Simulation summary

When SnZnSe2 (No. 122) is calculated with optB86b-vdW, the calculated band gap is 0.64 eV.
We ran rVV10 on C2H6N10S2 (No. 2) and found that its calculated band gap is 2.15 eV.
When MgBeHg2Te4 (No. 156) is calculated with hybrid DFT (HSE06), the calculated band gap is 0.99 eV.
When ZrRuSi (No. 62) (uniaxial strain ε = -1.2% along [001]) is calculated with BEEF-vdW, the calculated band gap is 0.00 eV. As measured, unstrained ZrRuSi (Fe2P type, P-62m) has a band gap of 0 eV (a metal, no gap).